Simulation summary

With detailed balance with unit sticking on optB88-vdW//rev-vdW-DF2, we obtain for cyclo[CH2CH2CH2CH2CH2CH2]* on Si-terminated C54-TiSi2(111) (remark: the same calculation in rev-vdW-DF2 missed its lab check on binding energies) a log10 of the desorption rate constant in s⁻¹ at 200 °C of 9.9, a log10 of the desorption rate constant in s⁻¹ at 300 °C of 10.7 and a log10 of the desorption rate constant in s⁻¹ at 400 °C of 11.3.
With optB88-vdW//rev-vdW-DF2, we obtain for N2H4 adsorbed on Ru(0001) with an O precoverage of 5.9 nm⁻² (periodic surface cell of 1.02 square nanometres) (remark: the same calculation in rev-vdW-DF2 missed its lab check on clean surfaces) a surface binding energy of the adsorbate, Eb (negative if bound) of -1.75 eV and a shift in adsorption energy vs. the clean surface (positive if weaker) of -0.07 eV.